Pt$_{2}$Te (space group P6$_{3}$/mmc, No. 194); r²SCAN; energy of formation -0.2 eV per atom
Sr$_{6}$Co(CN$_{2}$)$_{2}$N$_{3}$ (space group P2$_{1}$2$_{1}$2, No. 18); r²SCAN; energy of formation -0.9 eV per atom
NaGeSbO$_{5}$ (space group C2/c, No. 15); r²SCAN; energy of formation -1.8 eV per atom
ZnSc$_{2}$O$_{4}$ (space group Fd$\bar{3}$m, No. 227); r²SCAN; energy of formation -3.2 eV per atom
Pb9TiO11 (space group P4); r2SCAN+rVV10; energy of formation -1.5 eV per atom
GdScS$_{3}$ (space group Pnma, No. 62); r²SCAN; energy of formation -2.3 eV per atom
Ba$_{2}$CePtO$_{6}$ (space group Fm$\bar{3}$m, No. 225); r²SCAN; energy of formation -2.6 eV per atom
AlCrO$_{3}$ (space group R$\bar{3}$, No. 148); r2SCAN+U; energy of formation -2.9 eV per atom
zinc cyanamide (space group R$\bar{3}$m, No. 166); r²SCAN; energy of formation -0.1 eV per atom
wurtz-kesterite Li$_{2}$CoSnS$_{4}$; r²SCAN; energy of formation -0.9 eV per atom
MgZnS2 (space group Pmc21); r²SCAN; energy of formation -1.3 eV per atom
bonshtedtite (sodium iron carbonophosphate); r2SCAN+U; energy of formation -2.2 eV per atom
ordered Mg$_{0.25}$Hg$_{0.75}$Te (space group I$\bar{4}$2m, No. 121); r2SCAN+rVV10; energy of formation -0.4 eV per atom
YVO3 (space group C2/c); r2SCAN+U; energy of formation -3.2 eV per atom
SrGa$_{2}$Te$_{4}$ (space group Cccm, No. 66); r2SCAN+rVV10; energy of formation -0.9 eV per atom
BaCaFe4O7 (space group Cc); r2SCAN+U; energy of formation -2.1 eV per atom